A defect pair of oxygen substituting for nitrogen and sulfur substituting for nitrogen (O<sub>N</sub>–S<sub>N</sub>) in wurtzite aluminium nitride (charge +1, spin 1/2, about C1 symmetry, nucleus: N with 4 Al at 1.86 to 1.90 Å, 1.86 Å from the atom with the most spin) was studied in DD-PBE0 on HSE06 geometries (remark: this charge is never the stable one), where its isotropic hyperfine parameter A<sub>iso</sub> of ¹⁴N equals 27.8 MHz, its ¹⁴N dipolar HFCC A<sub>dip</sub> (A∥ = A<sub>iso</sub> + 2A_dip) equals 2.45 MHz, its e²Qq/h (¹⁴N) equals -0.43 MHz and its Voronoi atomic spin population ρ equals 0.054 electrons. A defect pair of fluorine substituting for nitrogen and lithium substituting for gallium (F<sub>N</sub>–Li<sub>Ga</sub>) in wurtzite gallium mononitride (P6<sub>3</sub>mc, hexagonal) (charge +1, spin 1/2, about Cs symmetry, nucleus: N with 4 Ga at 1.95 to 1.96 Å, 3.0 Å from the atom with the most spin, mean of 2 alike) was studied in DD-PBE0 on HSE06 geometries, where its isotropic hyperfine parameter A<sub>iso</sub> of ¹⁴N equals 3.34 MHz, its ¹⁴N dipolar HFCC A<sub>dip</sub> (A∥ = A<sub>iso</sub> + 2A_dip) equals 2.72 MHz, its e²Qq/h (¹⁴N) equals 0.29 MHz and its Voronoi atomic spin population ρ equals 0.048 electrons. Within r²SCAN on HSE06 geometries, a defect pair of carbon substituting for silicon and germanium substituting for silicon (C<sub>Si</sub>–Ge<sub>Si</sub>) in β-trisilicon tetranitride (charge +1, spin 1/2, about C1 symmetry, nucleus: N with 2 Si at 1.72 to 1.73 Å, with the most spin) (remark: in a test radical the isotropic part was over 25% off the all-electron value) is found to have an isotropic hyperfine parameter A<sub>iso</sub> of ¹⁴N of 47.1 MHz and a ¹⁴N dipolar HFCC A<sub>dip</sub> (A∥ = A<sub>iso</sub> + 2A_dip) of 36.6 MHz. Chromium substituting for boron (Cr<sub>B</sub>) in boron nitride (F-43m, cubic) (charge 0, spin 3/2, about C2v symmetry, nucleus: N with 3 B at 1.53 Å and 1 Cr at 1.82 Å, 1.82 Å from the atom with the most spin, mean of 2 alike) was studied in HSE06 hybrid DFT, where its isotropic hyperfine parameter A<sub>iso</sub> of ¹⁴N equals -3.78 MHz, its ¹⁴N dipolar HFCC A<sub>dip</sub> (A∥ = A<sub>iso</sub> + 2A_dip) equals -0.71 MHz, its e²Qq/h (¹⁴N) equals -1.12 MHz, its EFG asymmetry parameter η equals 0.23, its Voronoi atomic spin population ρ equals 0.004 electrons and its local s-channel spin population (PAW-sphere projection) equals -0.004 electrons. Manganese substituting for silicon (Mn<sub>Si</sub>) in sinoite (disilicon dinitride oxide) (charge +1, spin 1, about C1 symmetry, nucleus: N with 1 Mn at 1.75 Å and 2 Si at 1.75 to 1.77 Å, 1.75 Å from the atom with the most spin) was studied in HSE06 hybrid DFT, where its isotropic hyperfine parameter A<sub>iso</sub> of ¹⁴N equals -5.32 MHz, its ¹⁴N dipolar HFCC A<sub>dip</sub> (A∥ = A<sub>iso</sub> + 2A_dip) equals -1.52 MHz, its e²Qq/h (¹⁴N) equals 1.66 MHz, its EFG asymmetry parameter η equals 0.87, its Voronoi atomic spin population ρ equals -0.022 electrons and its local s-channel spin population (PAW-sphere projection) equals -0.004 electrons.